formula, symmetry, case, measured, theory, remark, surface energy [J/m2]
zirconium diarsenide, "Pnma, #62", "(001) surface plane, 18.0 Å thin film", -, DFT-PBE, doubtful: it includes the strain energy of another functional's geometry, 1.26
rock-salt vanadium(IV) carbide, -, "(001) surface plane, 22.6 Å thin film", VC (Fm-3m): mean surface energy 1.35 J/m², PET-OMat-S (machine-learned potential), -, 1.00
orthorhombic perovskite scandium orthoaluminate, -, "(001) surface plane, 5.0 Å thin film", -, DFT (LDA), doubtful: it includes the strain energy of another functional's geometry, 2.16
alpha-anhydrous cadmium sulfate, -, "(100) surface plane, 16.4 Å thin film", -, DFT-PBE, -, 0.31
EuGe2-type calcium disilicide, "P-3m1, #164", "(11-20) surface plane, 3.9 Å thin film", -, DFT-PBE, -, 0.83
ordered Sn0.5Si0.5O2, "Cmmm, #65", "(010) surface plane, 12.7 Å thin film", -, DFT-PBE, doubtful: it includes the strain energy of another functional's geometry, 1.01
VCoSi, "F-43m, #216", "(110) surface plane, 9.6 Å thin film", -, DFT (r2SCAN), -, 2.96
ordered In0.5Sc0.5N, "Pna2_1, #33", "(010) surface plane, 10.6 Å thin film", -, DFT-PBE, doubtful: it includes the strain energy of another functional's geometry, 1.40
FeCoSi4, "R-3m, #166", "(11-20) surface plane, 5.7 Å thin film", -, DFT-PBEsol, doubtful, 1.85
pyrite-type CdS2, -, "(001) surface plane, 12.6 Å thin film", -, CHGNet 0.3.0+D3(BJ) (machine-learned potential), -, 0.37
B35 iron monogermanide, -, "(10-10) surface plane, 10.0 Å thin film", -, CHGNet 0.3.0 (machine-learned potential), -, 1.01
NdRh2Si2, "I4/mmm, #139", "(100) surface plane, 4.1 Å thin film", -, DFT-PBEsol, -, 2.02
zinc-blende AlAs, F-43m, "(110) surface, 6.0 Å film", -, DFT-PBEsol, -, 0.86
ordered Cd0.5Zn0.5S, "P3m1, #156", "(11-20) surface plane, 5.9 Å thin film", -, PET-OMAD-S (machine-learned potential), -, 0.40
W3Mo, Immm, "(010) surface, 6.7 Å film", -, DFT-PBEsol, -, 3.54
VMo4, "Fmmm, #69", "(010) surface plane, 8.9 Å thin film", -, vdW-DF-cx, doubtful: it includes the strain energy of another functional's geometry, 3.37
Pd2In3, "P-3m1, #164", "(0001) surface plane, 5.6 Å thin film", -, SevenNet-l3i5 (machine-learned potential), -, 0.62
W2MoSi6, "C222, #21", "(001) surface plane, 13.2 Å thin film", -, SCAN, doubtful: it includes the strain energy of another functional's geometry, 2.22
galena (PbS), Fm-3m, "(001) surface, 14.8 Å film", -, WC, doubtful: it includes the strain energy of another functional's geometry, 0.26
Ca3S2Se, "P-6m2, #187", "(11-20) surface plane, 8.0 Å thin film", -, DFT (LDA), doubtful: it includes the strain energy of another functional's geometry, 0.87
zinc-blende CdTe, F-43m, "(110) surface, 14.0 Å film", -, SevenNet-l3i5+D3(BJ) (machine-learned potential), -, 0.34
B1 burnt lime, -, "(110) surface plane, 13.3 Å thin film", CaO (Fm-3m): mean surface energy 1.31 J/m² (heat of solution), rigid-ion Morse (force field), -, 1.47
germanium(IV) selenide, "Fdd2, #43", "(010) surface plane, 15.5 Å thin film", -, PBE+D3, doubtful: it includes the strain energy of another functional's geometry, 0.34
GeSc2SeTe3, "Imm2, #44", "(100) surface plane, 8.6 Å thin film", -, DFT-PBEsol, -, 0.31
Fe2Mn, "P-3m1, #164", "(0001) surface plane, 11.9 Å thin film", -, MEAM (force field), not the ground state, 2.05
zinc-blende aluminum monophosphide, "F-43m, #216", "(110) surface plane, 11.7 Å thin film", -, PBE+D3(BJ), -, 1.16
Al3B2P5, "Imm2, #44", "(100) surface plane, 3.6 Å thin film", -, DFT-PBEsol, doubtful: it includes the strain energy of another functional's geometry, 0.79
NiCuAl2, "P4/mmm, #123", "(110) surface plane, 6.1 Å thin film", -, MACE-MPA-0 (machine-learned potential), -, 1.23
W2Mo, "I4/mmm, #139", "(001) surface plane, 18.9 Å thin film", -, MACE-MPA-0 (machine-learned potential), -, 3.99
molybdenum tetraboride, "Immm, #71", "(110) surface plane, 10.2 Å thin film", -, DFT-PBE, -, 1.97
BiSb, P21/m, "(010) surface, 4.5 Å film", -, PET-MAD-S 1.6 (machine-learned potential), -, 0.27
disilicon carbide, "Fd-3m, #227", "(001) surface plane, 6.1 Å thin film", -, DFT-PBE, doubtful: it includes the strain energy of another functional's geometry, 0.66